Q: What does MACE-MPA-0+D3(BJ) (machine-learned potential) give for Bi3SbSi2O10 (P1) (remark: doubtful: the cell and its end members may not have kept one structure)?
A: The mixing enthalpy with respect to Cmc21 Bi2SiO5 and Cmc21 Sb2SiO5 is -5.824 meV/atom.